Within DFT-LDA, Mo2CuGa in Pmmm, orthorhombic (keeping the V2CuGa lattice) is found to have a density of states within about 0.2 eV of the Fermi level of 0.521 states/eV per atom and a mean Fermi velocity of 5.545 10⁵ m/s. TaWSe3Te in P3m1, trigonal ([0001]–[1-100] shear strain: +3%) was studied in rVV10, where its density of states within about 0.2 eV of the Fermi level equals 0.563 states/eV per atom, its energy relative to the unstrained cell equals 0.615 meV/atom and its shear stress equals 0.256 GPa. Within rMS-RPBEl, A15 Ti3Hg is found to have a density of states within about 0.2 eV of the Fermi level of 0.836 states/eV per atom. Within DFT-LDA, MgTiPtZn in F-43m, cubic is found to have a density of states within about 0.2 eV of the Fermi level of 0.500 states/eV per atom and a mean Fermi velocity of 2.904 10⁵ m/s. Pt2Au3 in R-3m (-1% biaxial strain in the (0001) plane) was studied in r²SCAN+rVV10, where its density of states within about 0.2 eV of the Fermi level equals 0.421 states/eV per atom. Within r²SCAN+SOC, ZrSeTe in C2/m, monoclinic is found to have a density of states within about 0.2 eV of the Fermi level of 0.109 states/eV per atom. BaLa2Au in P4mm was studied in GGA-PBEsol, where its density of states within about 0.2 eV of the Fermi level equals 1.258 states/eV per atom, its mean Fermi velocity equals 2.743 10⁵ m/s, its shear modulus (Hill average) equals 15.38 GPa, its Young's modulus (Hill average) equals 38.87 GPa, its elastic constant C11 equals 54.32 GPa and its elastic constant C12 equals 15.19 GPa. Ca2FeO3 in Immm, orthorhombic (keeping the Sr2FeO3 lattice) was studied in r²SCAN-L, where its density of states within about 0.2 eV of the Fermi level equals 0.217 states/eV per atom, its spin polarisation near the Fermi level equals -31.77 % and its largest spin moment on one atom equals 2.894 μB. Within GGA-PBEsol, MgYAu2Cd2 in P-3m1, trigonal is found to have a density of states within about 0.2 eV of the Fermi level of 0.487 states/eV per atom. Ca3MgCu2 in P4/mmm was studied in DFT-LDA, where its density of states within about 0.2 eV of the Fermi level equals 0.811 states/eV per atom. Within HSE, Gd2B in R-3m, rhombohedral is found to have a density of states within about 0.2 eV of the Fermi level of 0.467 states/eV per atom, a spin polarisation near the Fermi level of -13.73 % and a largest spin moment on one atom of 7.181 μB. Within AM05, Ba2NiCu in Amm2, orthorhombic (keeping the Ba2PtCu lattice) is found to have a density of states within about 0.2 eV of the Fermi level of 0.796 states/eV per atom and a mean Fermi velocity of 3.265 10⁵ m/s. Sc4S in R-3m, rhombohedral (under 1 GPa) was studied in MS1, where its density of states within about 0.2 eV of the Fermi level equals 1.236 states/eV per atom. Within r²SCAN, Ti4Si2CN in P-3m1 is found to have a density of states within about 0.2 eV of the Fermi level of 0.374 states/eV per atom. MgCu2Ga in Fm-3m was studied in mBEEF, where its density of states within about 0.2 eV of the Fermi level equals 0.199 states/eV per atom and its mean Fermi velocity equals 12.88 10⁵ m/s. Within MS2, GeSi6C in P-42m is found to have a density of states within about 0.2 eV of the Fermi level of 0.020 states/eV per atom. Within MS-B86bl, WRuCoPd in Pmmm, orthorhombic is found to have a density of states within about 0.2 eV of the Fermi level of 0.560 states/eV per atom, a mean Fermi velocity of 4.138 10⁵ m/s, a spin polarisation near the Fermi level of 13.66 % and a largest spin moment on one atom of 1.335 μB. MgLa2Y in I-4m2, tetragonal was studied in mBEEF (remark: doubtful: the average over energy may be far from the value at the Fermi level itself, and can even change the other way), where its density of states within about 0.2 eV of the Fermi level equals 1.450 states/eV per atom. VAu in P21/m, monoclinic was studied in GGA-PBEsol, where its density of states within about 0.2 eV of the Fermi level equals 0.868 states/eV per atom, its mean Fermi velocity equals 3.376 10⁵ m/s, its shear modulus (Hill average) equals 34.49 GPa, its Young's modulus (Hill average) equals 97.46 GPa, its Poisson's ratio (Hill average) equals 0.413 and its longitudinal speed of sound in a polycrystal equals 4.130 km/s. Within TM, ε-TaN in P-62m, hexagonal (+0.8% (0001) biaxial strain) is found to have a density of states within about 0.2 eV of the Fermi level of 0.094 states/eV per atom, an energy relative to the unstrained cell of 2.965 meV/atom and a mean in-plane stress, positive in tension of 5.427 GPa. Mo3Ni in Pm-3n, cubic was studied in GGA-PBEsol, where its density of states within about 0.2 eV of the Fermi level equals 1.047 states/eV per atom, its shear modulus (Hill average) equals 115.9 GPa, its Young's modulus (Hill average) equals 304.3 GPa, its elastic constant C11 equals 511.6 GPa, its elastic constant C12 equals 150.1 GPa and its elastic constant C44 equals 85.42 GPa. Within r²SCAN, MnNiIrPt in Pmmm, orthorhombic (keeping the VNiIrPt lattice) is found to have a density of states within about 0.2 eV of the Fermi level of 0.890 states/eV per atom, a mean Fermi velocity of 3.376 10⁵ m/s, a spin polarisation near the Fermi level of 34.59 % and a largest spin moment on one atom of 3.593 μB. Within optB86b-vdW, ScZrGa in P4/nmm, tetragonal is found to have a density of states within about 0.2 eV of the Fermi level of 0.776 states/eV per atom. SrIr5 in P6/mmm, hexagonal was studied in SCAN, where its density of states within about 0.2 eV of the Fermi level equals 1.252 states/eV per atom.